DFT results

Rb2Ba2BiSb (P-4m2) was studied in HSE06 (remark: without LO-TO splitting), where its highest optical phonon frequency at Γ equals 109 cm⁻¹.